HSE predicts that La2Sn3SiSb2 [No. 69] (remark: doubtful: the cell and its end members may not have kept one structure) has an alloy formation enthalpy from the P4/mmm parent compounds LaSn2Sb and LaSi2Sb of 28.40 meV per atom.